Relaxed structures from a DFT study of the reaction N2(g) → N2* (addition to dangling bonds; one N atom bonds to each site) at the two atoms of one dimer (bare Si and bare Si) on otherwise H-covered 3C-SiC(001)-2×1

They can include metastable forms and reference structures, such as a clean host or a free molecule. Learned potentials proposed many of the starting structures, and made any amorphous part.

A slab (C48H30N2Si64), relaxed in r2SCAN+rVV10 with the first 48 atoms held:
144
Lattice="12.311 0 0 0 12.311 0 0 0 25" pbc="T T F"
H 1.539 1.739 6
H 4.617 1.739 6
H 7.694 1.739 6
H 10.772 1.739 6
H 1.539 4.416 6
H 4.617 4.416 6
H 7.694 4.416 6
H 10.772 4.416 6
H 1.539 7.895 6
H 4.617 7.895 6
H 7.694 7.895 6
H 10.772 7.895 6
H 1.539 10.572 6
H 4.617 10.572 6
H 7.694 10.572 6
H 10.772 10.572 6
Si 1.539 1.21 7.393
Si 4.617 1.21 7.393
Si 7.694 1.21 7.393
Si 10.772 1.21 7.393
Si 1.539 4.946 7.393
Si 4.617 4.946 7.393
Si 7.694 4.946 7.393
Si 10.772 4.946 7.393
Si 1.539 7.365 7.393
Si 4.617 7.365 7.393
Si 7.694 7.365 7.393
Si 10.772 7.365 7.393
Si 1.539 11.101 7.393
Si 4.617 11.101 7.393
Si 7.694 11.101 7.393
Si 10.772 11.101 7.393
C 0 1.539 8.399
C 3.078 1.539 8.399
C 6.156 1.539 8.399
C 9.233 1.539 8.399
C 0 4.617 8.399
C 3.078 4.617 8.399
C 6.156 4.617 8.399
C 9.233 4.617 8.399
C 0 7.694 8.399
C 3.078 7.694 8.399
C 6.156 7.694 8.399
C 9.233 7.694 8.399
C 0 10.772 8.399
C 3.078 10.772 8.399
C 6.156 10.772 8.399
C 9.233 10.772 8.399
Si 3.09 0 9.526
Si 6.143 0 9.526
Si 9.245 0 9.526
Si 12.298 0 9.527
Si 3.091 3.078 9.457
Si 6.144 3.078 9.457
Si 9.245 3.077 9.456
Si 12.301 3.078 9.457
Si 3.091 6.156 9.527
Si 6.139 6.156 9.526
Si 9.242 6.155 9.526
Si 12.3 6.156 9.526
Si 3.091 9.233 9.457
Si 6.144 9.233 9.457
Si 9.245 9.234 9.456
Si 12.301 9.233 9.457
C 1.54 3.078 10.534
C 7.699 3.077 10.532
C 1.54 9.233 10.534
C 7.699 9.234 10.532
C 1.538 0 10.576
C 4.615 0 10.626
C 7.695 0 10.574
C 10.771 0 10.63
C 4.617 3.078 10.586
C 10.771 3.078 10.588
C 1.539 6.155 10.576
C 4.615 6.156 10.627
C 7.692 6.155 10.574
C 10.769 6.156 10.629
C 4.617 9.233 10.586
C 10.771 9.233 10.588
Si 1.54 1.552 11.624
Si 7.691 1.552 11.622
Si 1.545 4.603 11.623
Si 7.657 4.604 11.623
Si 1.545 7.708 11.623
Si 7.657 7.707 11.623
Si 1.54 10.759 11.624
Si 7.691 10.759 11.622
Si 4.617 1.551 11.716
Si 10.771 1.552 11.719
Si 4.625 4.606 11.722
Si 10.778 4.604 11.714
Si 4.625 7.705 11.722
Si 10.778 7.707 11.714
Si 4.617 10.76 11.716
Si 10.771 10.759 11.719
C 0.02 1.545 12.76
C 3.058 1.546 12.76
C 6.174 1.543 12.757
C 9.211 1.547 12.761
C 0.021 4.608 12.757
C 3.06 4.611 12.762
C 6.177 4.614 12.76
C 9.216 4.603 12.767
C 0.021 7.703 12.757
C 3.06 7.7 12.762
C 6.177 7.697 12.76
C 9.216 7.708 12.767
C 0.02 10.766 12.76
C 3.058 10.765 12.76
C 6.174 10.768 12.757
C 9.211 10.765 12.761
Si 8.707 6.156 13.616
Si 0.349 0 13.79
Si 2.731 0 13.789
Si 6.499 0 13.786
Si 8.88 0 13.79
Si 0.351 3.077 13.804
Si 2.733 3.079 13.807
Si 6.48 3.085 13.8
Si 8.86 3.067 13.81
Si 0.359 6.156 13.775
Si 2.743 6.155 13.797
Si 0.351 9.234 13.804
Si 2.733 9.232 13.807
Si 6.48 9.226 13.8
Si 8.861 9.244 13.81
Si 6.308 6.156 14.003
H 3.438 0 15.095
H 5.792 0 15.093
H 9.593 0 15.094
H 11.95 0 15.095
H 3.442 3.076 15.11
H 5.779 3.076 15.108
H 9.591 3.08 15.106
H 11.939 3.084 15.103
H 3.421 6.155 15.117
H 11.963 6.155 15.082
H 3.443 9.235 15.11
H 5.779 9.235 15.108
H 9.591 9.232 15.106
H 11.939 9.227 15.103
N 9.466 6.157 15.378
N 9.518 6.161 16.483
